Calculated properties

the reaction Rh(EtCp)(cod)* + O* → Rh(cod)* + cyclo[C(CH2CH3)(O)CHCHCHCH]* on Rh(111) (cod: 1,5-cyclooctadiene) was studied in optB88-vdW//rev-vdW-DF2 (remark: the same calculation in rev-vdW-DF2 missed its lab check; the path may rise further; only an estimate, as no saddle converged), where its activation energy Ea (reference: reactants adsorbed separately) equals 0.73 eV.

Within ωB97M-V//ωB97X-D3(BJ), HOI⁺ → OH⁺ + I (gas phase) (remark: not checked against measurements) is found to have a dissociation energy at 0 K of 5.24 eV.